Calculated properties

Task: estimate the harmonic transition-state theory on RPBE//rev-vdW-DF2 result for the surface reaction AlI3* → AlI2* + I* over Al-terminated Al3Ti(110) with a preadsorbed I density of 6.4 per nm² (surface cell area 1.4 nm²) (remark: the layer has a lower arrangement that the search missed; the surface itself rearranges; the layer rearranges into a higher form than its reference, and a lower one may exist; only an estimate, as no saddle converged; may be too fast, as any rise to the separated fragments isn't counted).
Answer: log10 of the reaction probability per collision from the gas (300 °C, if the layer doesn't block it) -37.9

Task: estimate the LAK on r2SCAN geometries result for beryllium-doped cubic BN (space group F-43m), 6.25% B-site substitution, 5.3×10²¹ cm⁻³ (periodically doped with neutral impurities, r2SCAN cell parameters from before doping, excluding SOC) (remark: not checked against measurements).
Answer: Fermi level below the valence band edge (undoped host with as many holes in rigid bands) 0.515 eV and density of states at the Fermi level (undoped host with as many holes in rigid bands) 1.6e+22 per eV per cm³

Task: estimate the r2SCAN+rVV10 result for a surface P atom (bonded to 3 In, and to O of the adsorbate; 0.2 Å below the adsorbate-free surface's top heavy atom; one of 2 alike) beside intact adsorbed RuO4 on clean InP(110) (θ = 0.68 nm⁻²) (remark: partly dissociated, with a bond stretched by over 18%; at best metastable, as a reacted form is lower).
Answer: shortest bond length P-In 2.53 Å, longest bond length P-In 2.59 Å and bond length P-O (to the adsorbate) 1.58 Å

Q: What does DD-RSH-CAM give for Fe on Bi's site in rhombohedral Bi2Se3 [R-3m] (remark: spin-orbit coupling matters here, and is left out; less sure for a partly filled d or f shell; this method missed its lab check)?
A: The transition level above valence band (0/-1) is 0.17 eV and the transition level below conduction band (0/-1) is 0.57 eV.

Task: estimate the DD-PBE0 on r2SCAN geometries result for magnesium interstitial in amorphous Zn2SiO4 (in the 0 charge state, mean over the most stable site of each cell) (remark: not checked against measurements; a learned potential made the glass; charge or spin leaves the guest in some cells).
Answer: solution energy (against a free Mg atom) -3.42 eV

Task: estimate the optB88-vdW//rev-vdW-DF2 result for the reaction Ni(CH2CHCH2)Cp(g) + 8 HCOOH(g) → Ni(s) + 16 CO(g) + 13 H2(g) (remark: this method missed its lab check, putting depositions too far uphill).
Answer: electronic reaction energy 17.06 eV, reaction free energy with each gas at 1 bar (200 °C) 0.59 eV, reaction free energy with each gas at 1 bar (300 °C) -2.15 eV and reaction free energy with each gas at 1 bar (400 °C) -4.90 eV

Q: What does r2SCAN on HSE06 geometries give for Ti on Si's site next to interstitial C in 4H-SiC [P63mc] (4H polytype, charge +1, spin 1/2, on the quasi-cubic site of Si, about Cs symmetry, nucleus: Ti with 6 C at 1.98 to 2.59 Å, part of the defect, 2.31 Å from the atom with the most spin) (remark: this charge is never the stable one)?
A: The net spin on the atom (in its Voronoi cell) is 0.275 electrons.

Q: What does transition-state theory on r2SCAN+rVV10 give for the etch step H2O2(g) → H2O (near the surface, with no covalent bond to it) + O (on the site's own Si and its neighbour Si), with the surface's Si-Si (the named bond) parted (the first reaction of H2O2 near the Si-Si chain bond of (*Si)(*SiH)Si(OH)2; once the site has reacted with 1 H2O) on Si(110):H (1 H per top Si) (1.25 nm² surface cell) (remark: this method missed its lab check on barriers; another bond may react more easily)?
A: The log10 of the rate of crossing the barrier in s⁻¹ (from the gas at 1 Torr, per free site, 25 °C) is -0.1, the log10 of the rate of crossing the barrier in s⁻¹ (from the gas at 1 Torr, per free site, 250 °C) is 0.6, the log10 of the rate of crossing the barrier in s⁻¹ (from the gas at 1 Torr, per free site, 600 °C) is 1.2, the log10 of the rate constant of crossing the barrier in s⁻¹ (from the adsorbed state, 25 °C) is 1.6, the log10 of the rate constant of crossing the barrier in s⁻¹ (from the adsorbed state, 250 °C) is 6.3 and the log10 of the rate constant of crossing the barrier in s⁻¹ (from the adsorbed state, 600 °C) is 8.8.

Q: What does RPBE ΔSCF on r2SCAN+rVV10 geometries give for a C atom (in a molecule with no bond to the surface; bonded to 3 H and Si; 1.5 Å above the adsorbate-free surface's top heavy atom) of intact adsorbed SiMe3(OMe) on Ru(0001) surface with a 1/4 ML p(2×2) oxygen adlayer in hcp hollow sites (θ = 0.99 nm⁻²) (remark: not checked against measurements)?
A: The core-level C 1s binding-energy shift (relative to C bonded to 3 H and Si in gaseous SiMe3(OMe), after adding the adsorbate-free surface's work function) is -0.93 eV.

Task: estimate the binary-encounter-Bethe (BEB) theory on G0W0 levels//ωB97X-D3(BJ) result for gaseous SiHMe(OEt)2 (name: diethoxy(methyl)silane (DEMS)) (remark: this method missed its lab check).
Answer: peak total electron-impact ionization cross section 21.5 Å²

Q: What does LAK on r2SCAN geometries give for an O atom (bonded to 3 In and 1 Ga at 1.98 to 2.31 Å) in amorphous In-Ga-Zn-O (In:Ga:Zn = 3:2:1) (pristine, quenched model 5) (remark: such values missed their lab check; a learned potential made the glass)?
A: The quadrupole coupling C_Q of ¹⁷O is 1.81 MHz.

Q: What does DFT-r2SCAN give for an interstitial N atom in ordered Hf0.5Zr0.5O2 [Pc, No. 7] (net spin moment: 1 μB for charge +2, 0 μB for charge +1, metastable defect configuration for charge +1) (remark: such energies were too low in their lab check)?
A: The vertical emission energy if radiative (electron capture at charge +2) is 2.07 eV.

Q: What does ωB97M-V//r2SCAN+rVV10 give for atomic N adsorbed on hydroxylated monoclinic ZrO2(001), with 7.5 bridging OH per nm² (coverage 0.93 per nm²) (remark: not checked against measurements; a bond of the surface opens)?
A: The adsorption energy (negative if bound) is -1.51 eV and the adsorption energy (against half a free N2 molecule) is 3.50 eV.

Q: What does r2SCAN on HSE06 geometries give for Mg-site B complexed with Mg-site Ti in MgO (charge +1, spin 1, about C1 symmetry, nucleus: Mg with 5 O at 2.01 to 2.10 Å, 3.05 Å from the atom with the most spin)?
A: The quadrupole coupling eQVzz/h of ²⁵Mg is 7.61 MHz and the net spin on the atom (in its Voronoi cell) is 0.028 electrons.

Q: What does ωB97M-V/SMD//B3LYP-D4 give for the Sc-O bond-breaking step in the wet etch of Sc(OH)2(H2O)-OSi(OH)3 (cluster model of Sc silicate) by aqueous HF with H3O⁺ (explicit solvation by 3 extra waters, 1 molar etchant in preassociated form, bond from metal to entering group formed first) (remark: this method missed its lab check; includes the metal's uptake of water; the metal may hold too few waters; forms with a further bridge, which can be much lower, were left out)?
A: The Gibbs energy of the product complex relative to the separated reactants (25 °C) is -132.8 kJ/mol.

Q: What does RPBE give for Hf diffusion along the Σ5 (310)[001] symmetric tilt grain boundary in fcc Rh (remark: the same calculation in r2SCAN missed its lab check)?
A: The segregation energy from its most stable site in bulk Rh (negative if bound) is -0.65 eV.